Simulation summary

When MnFe2Si in Fm-3m ((001) in-plane biaxial strain of +2%) is calculated with PBEsol+DMFT, the maximum dynamically screened moment of a d shell in the paramagnetic state is 2.648 μB and the largest instantaneous d-shell magnetic moment is 3.001 μB. When TiSiC2 in Pmm2 is calculated with rev-vdW-DF2, the mean density of states in a window of roughly ±0.2 eV centred on EF is 0.401 states/eV per atom. When ilmenite-type ZnGeO3 in R-3 (+0.75% shear strain between [0001] and [1-100]) is calculated with r2SCAN, the energy relative to the unstrained structure is 0.062 meV atom⁻¹ and the shear stress σs is 0.226 GPa. We ran OFR2 on MnFe2Ni in P4/mmm ((001) in-plane biaxial strain of +1.6%) (remark: doubtful) and found that its mean density of states in a window of roughly ±0.2 eV centred on EF is 0.881 states/eV per atom, its mean Fermi velocity ⟨vF⟩ is 3.407 10⁵ m/s, its spin polarization around the Fermi energy is 12.71 % and its maximum local spin moment is 2.181 μB. We ran r²SCAN+D3(BJ) on SnBr2O3S2 in P3121 and found that its mh* (harmonic average over directions) is 1.086 m_e. We ran MACE-MPA-0 (machine-learned potential) on HfVCo2B6 in C2/m and found that its V/N is 8.5 Å³/atom. When Lu3FeO6 in Cmc21 is calculated with PBEsol, the heat of formation is -3.04 eV per atom. When RuO4 (ruthenium tetroxide) in C2/c ((001) in-plane biaxial strain of +1%) is calculated with rev-vdW-DF2, the V/N is 15.5 Å³/atom. We ran EAM (force field) on Ta7Mo in I4/mmm and found that its lowest zone-center optical phonon frequency (negative if imaginary) is 96.05 cm^-1. When MoFeGa in I4mm is calculated with PET-OMat-S (machine-learned potential), the polycrystalline shear modulus in the Voigt-Reuss-Hill approximation is 90.71 GPa, the VRH-averaged elastic modulus E is 233.4 GPa, the C11 is 287.7 GPa, the C12 is 116.3 GPa, the C13 is 146.9 GPa and the C33 is 245.0 GPa. We ran r2SCAN on NiAgRu6 in P2/m and found that its Debye characteristic temperature from elastic data is 476.1 K. We ran HSE06+D3(BJ) on NbSn2S6 in C2/m (cell parameters taken from VSn2S6) and found that its mean density of states in a window of roughly ±0.2 eV centred on EF is 0.158 states/eV per atom. We ran PET-OMat-S (machine-learned potential) on ZrTi3Si2 in Fmm2 and found that its polycrystalline shear modulus in the Voigt-Reuss-Hill approximation is 88.62 GPa, its VRH-averaged elastic modulus E is 217.1 GPa, its Poisson's ratio (Voigt–Reuss–Hill average) is 0.225, its isotropic aggregate VP is 7.181 km s⁻¹, its polycrystalline transverse sound velocity is 4.278 km s⁻¹ and its Debye characteristic temperature from elastic data is 552.4 K. When Fe7Ni in Cmmm is calculated with PBEsol, the mean density of states in a window of roughly ±0.2 eV centred on EF is 1.010 states/eV per atom, the spin polarization around the Fermi energy is 19.43 % and the maximum local spin moment is 2.345 μB. We ran BEEF-vdW on Zr2Co2Sn in P4/mbm (+1.5% [001] uniaxial strain) and found that its mean density of states in a window of roughly ±0.2 eV centred on EF is 0.898 states/eV per atom, its energy relative to the unstrained structure is 1.426 meV atom⁻¹ and its uniaxial stress (+ tensile, − compressive) is 1.572 GPa. When SmAg2Ge2 in I4/mmm (-2% biaxial strain in the (001) plane) is calculated with PBEsol, the out-of-plane strain ε⊥ for the (001) orientation is 1.938 %.